At the MACE-MPA-0 (machine-learned potential) level, In2Ga3N2As3 (Imm2) shows a formation energy of -0.09 eV/atom. According to DFT-PBE, Mg2SO (P4/mmm) has a formation energy of -1.72 eV/atom. According to DFT-PBE, a (010)-oriented surface of In3Al2As4Sb (Cm) (4.3-Å-thick slab) (remark: doubtful: it includes the strain energy of another functional's geometry) has a surface energy per unit area of 0.40 J m-2. At the DFT (LDA) level, the (110) surface of Ti2AgIn (P4mm) (7.0 Å film) shows a vacuum work function of 4.42 eV. According to DFT (LDA), the neutral Ge vacancy (site 1 of 2) in SnGe2Te3 (Cm) (pure-element reservoirs, 24-atom supercell) (remark: doubtful: it includes the strain energy of another functional's geometry) has an E_form of 0.69 eV. At the r2SCAN+D3(BJ) level, a sheet of BiSbSeTe2 (R3m) (1 layer thick) (remark: doubtful) shows an ionization energy of 5.72 eV. According to DFT (LDA), a (100)-oriented surface of HfZrN (Pmn21) (8.2-Å-thick slab) (remark: doubtful: it includes the strain energy of another functional's geometry) has a surface energy per unit area of 2.75 J m-2. According to DFT-PBE, Ca3PbF8 (P4/mmm) has a lattice parameter a of 3.967 Å and a c-axis lattice parameter of 11.39 Å.